Calculated properties

[r2SCAN-L] MgCd2Zn2O5 [P1, no. 1], chemically ordered, P1 (remark: doubtful: it includes the strain energy of another functional's geometry): energy per atom referenced to the Imm2 atomic arrangement = 4.182 meV atom⁻¹
[HSE] InPd4BiSb2 [Cm, no. 8], chemically ordered, Cm (remark: doubtful: it includes the strain energy of another functional's geometry): energy per atom referenced to the Imm2 atomic arrangement = -7.679 meV atom⁻¹
[r²SCAN] Cd2SnZn2Te5 [P1, no. 1], Cm ordering, 37% unlike pairs (remark: doubtful): energy per atom referenced to the Imm2 atomic arrangement = -9.182 meV atom⁻¹
[HSE] Hg3S2Te [Cc, no. 9], chemically ordered, Cc (remark: doubtful: it includes the strain energy of another functional's geometry): energy per atom referenced to the Imm2 atomic arrangement = -0.757 meV atom⁻¹